Simulation summary

We ran DFT-LDA on Ti4VIn3 in I4/mmm (+3% uniaxial strain along [100], other dimensions held) and found that its theoretical electronic band gap is 0.00 eV.